First-principles data

Q: What does SevenNet-l3i5 (machine-learned potential) give for VNi (No. 11) ([010] axis strained uniaxially by +0.8%)?
A: The atomic volume is 11.8 Å3/atom.

Q: What does PBEsol give for Rh5Zn (No. 123) (+0.8% (001) biaxial strain)?
A: The atomic volume is 13.5 Å3/atom.